## underdense amorphous InGaZnO4 of density 5.53 g/cm³, Zn atom (bonded to 5 O; 2.22 Å from the defect) at an O vacancy holding one H (charge +1; as H on metal; the missing O was bonded to 3 Ga and 1 Zn; nearest metals Ga at 2.1 Å, Zn at 2.2 Å, Ga at 2.4 Å, Ga at 2.5 Å and Ga at 3.1 Å)
DFT-r2SCAN results
remark: not checked against measurements; a learned potential made the glass; the structure isn't a minimum in HSE06; without the cell's charged background, about 0.2 eV higher per unit of positive charge; with the core hole its sign may differ
Zn 1s binding energy shift without final-state effects, relative to the Zn average in the defect-free film: 0.19 eV
Zn 1s binding energy shift in the initial-state approximation, relative to the same atom without the defect: 0.43 eV